{"compound": "Zr2VN2", "space_group": "C2/m", "method": "r2SCAN meta-GGA", "avg. Im ε_inter for λ from 800 to 2500 nm": 34}